Simulation summary

crystal & symmetry & system & theory & result \\
\hline
cubic Cu & Fm$\bar{3}$m, cubic & interstitial carbon atom paired with a substitutional phosphorus atom on the copper site, 108-site supercell, 4.04 Å apart, sharing 1 host neighbour, C beside 6 Cu & DFT-r2SCAN & change in relaxation volume upon pair formation 0.0 Å³; maximum host-atom displacement 0.14 angstrom; net Bader charge of carbon -0.94 e; minimum C-Cu distance 1.90 angstrom; net Bader charge of phosphorus -0.57 e; minimum P-Cu distance 2.45 angstrom \\
cubic Al & Fm$\bar{3}$m, cubic & Mn_Al–Mn_Al defect pair, 108-site supercell, 3.96 Å apart, on lattice sites 3.99 Å apart, sharing 4 host neighbours, parallel moments & DFT-r2SCAN & change in relaxation volume upon pair formation 0.7 Å³; maximum host-atom displacement 0.05 angstrom; net Bader charge of manganese -0.36 e; minimum Mn-Al distance 2.77 angstrom; off-centre shift of manganese relative to its lattice site 0.02 angstrom \\